{"compound": "Pd2Al3", "space_group": "P-3m1", "system": "free-standing 0.98 nm diameter [2-1-10] nanowire, 20 atoms per repeat, as Al12Pd8, 300 K, current along the wire", "method": "PBEsol + non-self-consistent spin-orbit coupling on rescaled r²SCAN geometries", "remark": "not checked against measurements", "ballistic Landauer conductance [G₀]": 7.90, "conductance per unit cross-section in the ballistic limit [×10¹⁵ S/m²]": 0.816, "ratio of ballistic conductance per cross-sectional area to that of the bulk": 1.47, "ratio of electrical conductivity to that of the bulk for a common constant relaxation time": 1.20}
{"compound": "sinoite (disilicon dinitride oxide)", "system": "Mn substituting for Si, charge -1, spin 2, about C1 symmetry, nucleus: Si with 1 O at 1.64 Å and 3 N at 1.68 to 1.74 Å, 3.16 Å from the atom with the most spin", "method": "HSE06", "remark": "the isotropic part lacks core polarization", "²⁹Si A-tensor principal component of least magnitude [MHz]": -3.58, "intermediate-magnitude principal value of the ²⁹Si hyperfine tensor [MHz]": -3.79, "²⁹Si HF tensor principal value Aii (largest in magnitude) [MHz]": -5.45}
{"compound": "alpha-quartz silicon(IV) oxide", "space_group": "P3_221", "system": "complex formed by a Li interstitial and Ge substituting for Si, charge 0, spin 1/2, about C1 symmetry, nucleus: O with 1 Si at 1.60 Å and 1 Ge at 1.78 Å, 1.78 Å from the atom with the most spin", "method": "DD-PBE0 on HSE06 geometries", "remark": "this charge is never the stable one", "isotropic ¹⁷O hyperfine constant A_iso [MHz]": -69.3, "electron–nuclear dipolar coupling constant T for ¹⁷O (A∥ = A_iso + 2T) [MHz]": -11.2, "quadrupolar coupling constant χ of oxygen-17 [MHz]": -5.83, "spin density integrated over the atom's Voronoi cell [electrons]": 0.066}
{"compound": "Si(100)-(2×1):H with one H bonded to each Si of every dimer", "system": "band of the antisymmetric C-H stretch of CH2 bonded to two C (one mode per cell) at the reacting site after the step Si-H* + Ru(EtCp)(dmpd) → Si-Ru(EtCp)* + Hdmpd (dmpd = 2,4-dimethylpentadienyl), 1.2 nm² surface cell", "method": "PBEsol", "remark": "the product may have lower forms", "mean internuclear distance r of the bonds taking part in the stretch [Å]": 1.108}